Computed values

Compound  Space group  System  experiment  Functional  Result
orthorhombic Bi1 Hg1 Na1  Pnma  -  -  r2SCAN+rVV10  total magnetic moment per atom 0.00 Bohr magnetons per atom
CdZn2TeSe2  Cc  (33-1) surface  -  r2SCAN+rVV10  E<sub>surf</sub> 0.41 J/m²
w-BN  P63mc  -  BN (hexagonal, P63/mmc): band gap 5.9 eV (direct)  DD-r2SCANH  calculated electronic band gap 7.41 eV
hexagonal Ba1 Ca1 Si1  P-62m  -  -  SCAN  mass per unit volume 3.45 g/cm³; D(E<sub>F</sub>) 0.01 per eV per atom
monoclinic Cu1 Mo1 S2  P2<sub>1</sub>/c  -  -  r2SCAN+rVV10  ΔH<sub>f</sub> -0.71 eV/atom
triclinic C2 Fe2 Nb1  P-1  -  -  r2SCAN+rVV10  shear modulus μ 81 GPa; elastic modulus (E) 208 GPa
(01-12)-oriented alpha-aluminum oxide surface  R-3c  -  Al2O3 (R-3c): mean surface energy 1 J/m² (from equilibrium with liquid nickel, sessile drop)  r2SCAN+rVV10  E<sub>surf</sub> 2.17 J/m²
scheelite-type terbium vanadate  -  spin-restricted  -  r²SCAN  ΔH<sub>f</sub> -3.29 eV/atom